Computed values

Compound & System & Functional & Remark & Site-averaged aa component of the Ba Born effective charge tensor [e] & Mean Ba BEC along b [e] & Mean Born effective charge Z*$_{cc}$ of Ba [e] & Site-averaged aa component of the Sn Born effective charge tensor [e] & Mean Sn BEC along b [e] & Mean Born effective charge Z*$_{cc}$ of Sn [e] \\
\hline
perovskite BaZrO3 with 6 Sn for Zr in 8 formula units & one quasi-random cell, stress-free, space group P4/mmm, pseudocubic axes a ≤ b ≤ c & PBEsol on r²SCAN+rVV10 geometries & not checked against measurements & 2.77 & 2.77 & 2.77 & 4.47 & 4.47 & 4.48 \\